Computed values

Task: estimate the BEEF-vdW result for SnLaSe (1 0 0) (P4/nmm) (4.2 Å film) (remark: doubtful).
Answer: electronic density of states near the Fermi level (within about 0.2 eV) 0.167 states/eV per atom

Q: What does DFT (r2SCAN) give for a neutral vacancy on the C sublattice (next to 6 Mo) in Mo3CrC2N2 (P3m1) (32-atom cell)?
A: The mean outward displacement of first-shell atoms from the defect site is 0.035 angstrom and the largest host-atom relaxation distance is 0.057 angstrom.

Task: estimate the HSE06+D3 result for S-site Cl (site 2 of 3) in ordered SiS1.5Se0.5 (Cm) (1 in 24).
Answer: calculated largest energy gap near the Fermi level 2.618 eV, calculated gap between the highest occupied and lowest unoccupied levels 0.953 eV, net spin magnetization integrated over the cell 1 μ_B and maximum atom-resolved spin moment 0.148 μ_B

Q: What does DFT (r2SCAN) give for Rh5BeMg2B2 (P4/mbm)?
A: The electronic density of states near the Fermi level (within about 0.4 eV) is 0.307 states/eV per atom.

Task: estimate the PET-MAD-S 1.6 (machine-learned potential) result for Pd4YSr3 (Cm).
Answer: Voigt–Reuss–Hill shear modulus 18.84 GPa, VRH-averaged elastic modulus E 50.18 GPa, max. Γ phonon freq. (computed cell) 154.3 cm^-1, ΔE_mix vs. Cmcm YPd and Cmcm SrPd 31.35 meV/atom, Poisson's ratio (Hill) 0.332 and longitudinal wave velocity of the polycrystalline aggregate 3.454 km/s

Q: What does DFT (r2SCAN) give for a (110) film of GdCu2In (about 9 Å thick, with Hf for the outermost Gd)?
A: The electronic density of states near the Fermi level (within about 0.2 eV) is 0.558 states/eV per atom, the spin polarization P close to the Fermi level is 1.38 % and the maximum atom-resolved spin moment is 7.130 μ_B.

Q: What does SOGGA give for diiron silicide (11-20) (P-3m1) (3.9 Å film) (remark: doubtful: it includes the strain energy of another functional's geometry)?
A: The surface energy per unit area is 2.5 J/m^2.

Task: estimate the DFT (r2SCAN) result for Bi-site Sb in BiPd6Zr (P4/mmm) (1 in 4).
Answer: a-axis lattice constant 4.034 angstrom, c-axis lattice parameter 8.116 angstrom, avg. dopant–NN distance (12 neighbors) 2.865 angstrom and ΔV/V (per-atom volumes) -0.745 %